Relaxed structures from a DFT study of Y on La's site next to Y on La's site in La2O3 (P-3m1)

They can include metastable forms, forms that only their symmetry keeps from distorting, and reference structures, such as a clean host or a free molecule. Many lattices were held, and may come from another functional. Learned potentials proposed many of the starting structures, and made any amorphous part.

A supercell with the defect (46 La, 72 O and 2 Y atoms, charge -1, net moment 1 μB), relaxed in HSE06:
120
Lattice="0 13.6321 0 11.8057 -6.816 0 0 -6.816 -12.254" pbc="T T T"
O 11.804 -6.819 -12.252
O 0.281 -6.82 -12.214
O 1.981 -3.482 -12.208
O 9.861 -3.426 -12.224
O 5.877 3.415 -12.214
La 3.898 -4.563 -10.768
La 5.881 -7.979 -10.742
La 9.851 -7.952 -10.739
La 0.067 -4.626 -10.725
La 7.873 -4.554 -10.749
La 1.965 -1.134 -10.739
La 5.899 -1.125 -10.74
La 9.908 -1.149 -10.707
La -0.001 2.278 -10.747
La 3.924 2.313 -10.747
La 7.851 2.27 -10.747
Y 1.939 5.803 -10.656
O 9.798 1.146 -10.175
O 0.117 4.531 -10.168
O 3.85 4.605 -10.16
O 7.869 -9.085 -10.098
O 5.884 -5.706 -10.133
O 9.837 -5.678 -10.08
O 0.008 -2.278 -10.106
O 3.928 -2.275 -10.092
O 7.868 -2.275 -10.121
O 1.972 1.149 -10.094
O 5.889 1.142 -10.08
O 2.038 -5.707 -10.022
O 5.911 -7.97 -8.332
O 9.839 -7.936 -8.303
O 3.932 -4.55 -8.274
O 7.842 -4.566 -8.319
O 0.003 -4.459 -8.268
O 11.8 -4.51 -8.304
O 9.767 -1.212 -8.312
O 1.974 -1.109 -8.297
O 5.882 -1.131 -8.303
O 3.946 2.29 -8.314
O 7.904 2.254 -8.304
O 2.046 5.652 -8.322
La 5.88 -5.699 -7.664
La 3.922 -2.289 -7.655
La 0 -2.244 -7.65
La 9.911 1.08 -7.717
La 1.966 1.172 -7.66
La 0.034 4.629 -7.714
La 3.945 4.551 -7.656
La 1.917 7.909 -7.651
La 9.835 -5.656 -7.643
La 7.832 -2.296 -7.647
La 5.921 1.14 -7.645
La 7.89 4.53 -7.647
O 7.874 -6.822 -6.116
O 11.802 -6.765 -6.108
O 1.968 -3.37 -6.095
O 5.892 -3.409 -6.119
O 9.751 -3.438 -6.088
O 11.801 -0.052 -6.129
O 3.935 0.04 -6.095
O 7.838 -0.028 -6.105
O 1.997 3.394 -6.104
O 5.971 3.41 -6.128
O 9.838 3.461 -6.081
O 3.966 6.751 -6.119
La 9.846 -7.952 -4.571
La 3.934 -4.533 -4.607
La 7.871 -4.539 -4.601
La 9.833 -1.156 -4.614
La 1.973 -1.126 -4.612
La 5.896 -1.122 -4.582
La 0.017 2.243 -4.584
La 3.904 2.241 -4.581
La 7.884 2.281 -4.614
La 11.804 2.294 -4.606
La 1.968 5.649 -4.591
La 5.904 5.669 -4.598
O 9.842 1.129 -3.969
O 1.968 7.936 -3.974
O 5.898 7.942 -3.954
O 9.839 -5.671 -3.906
O 3.934 -2.265 -3.943
O 7.848 -2.262 -3.924
O 11.802 -2.313 -3.935
O 1.964 1.13 -3.907
O 5.902 1.155 -3.924
O 3.94 4.509 -3.928
O 7.89 4.557 -3.914
O 0.006 11.37 -3.933
O 7.865 -4.539 -2.159
O 1.969 -1.072 -2.209
O 9.85 -1.144 -2.18
O 7.877 2.274 -2.161
O 1.965 5.652 -2.154
O 5.89 5.666 -2.165
O 0.003 9.092 -2.182
O 3.932 9.093 -2.182
O 5.876 -1.111 -2.113
O 0.08 2.197 -2.104
O 3.853 2.205 -2.122
O 9.87 5.7 -2.092
La 9.835 -5.647 -1.499
La 7.873 -2.257 -1.505
La 3.874 -2.246 -1.479
Y 1.976 1.056 -1.54
La 9.849 1.129 -1.527
La 5.895 1.165 -1.516
La 0 4.49 -1.499
La 3.926 4.5 -1.508
La 7.878 4.56 -1.488
La 5.891 7.939 -1.52
La 1.972 7.952 -1.525
La 0.065 11.375 -1.474
O 9.829 -3.393 -0.073
O 1.979 10.213 -0.115
O 3.683 0.018 -0.008
O 7.893 0.002 -0.011
O 5.895 3.397 -0.046
O 3.93 6.82 -0.006
O 7.817 6.828 -0.03
